Calculated properties

formula, case, theory, remark, free-surface segregation energy from an interstitial site in bulk Mo (negative if bound) (solute at its most stable site on either fracture surface) [eV]
H solute atom at the Σ9 (221) symmetric tilt grain boundary about the [1-10] axis in body-centred cubic Mo, one solute per 0.89 nm² of boundary area, DFT (r2SCAN), not checked against measurements, -1.45